Simulation summary

r2SCANh gives cubic BaTiO3 (-0.8% equibiaxial strain in (001)) a calculated smallest direct gap of 3.063 eV. Measurements on unstrained BaTiO3 (Pm-3m) find a band gap of 3.41 eV (thermal gap from high-temperature equilibrium conductivity (above 600 C), conductivity minimum vs PO2). DFT-PBE predicts that the tantalum niobium oxide Ta3NbO10 (Pmm2) (+1.5% equibiaxial strain in (001)) has a calculated smallest direct gap of 2.359 eV. DFT-PBEsol gives the Mn-Zn compound MnZn (Pm-3m) (+1% equibiaxial strain in (110)) a net moment of 1.4 μB per atom. DFT-r2SCAN predicts that Ti4NbN5 (I4/m) (+1.5% biaxial strain in the (001) plane) has a strain normal to the (001) plane of -0.687 %.